{"formula": "cubic Ta3Ru", "sg": "Pm-3n", "xc": "r²SCAN", "formation energy [eV/atom]": -0.30}